Calculated properties

compound  case  method  remark  bond length O-Si [Å]  bond length O-N (to the adsorbate) [Å]
non-crystalline SiO$_{2}$ carrying 4.1 Si-CH$_{3}$ terminations per nm² of surface  surface O atom (bonded to Si, and to N of the adsorbate; 1.6 Å below the adsorbate-free surface's top heavy atom) beside adsorbed atomic N, areal coverage of 0.69 per square nanometer  r2SCAN+rVV10  one small patch, and a learned potential made the glass; at best metastable, as a reacted form is lower; a bond of the surface opens  1.68  1.39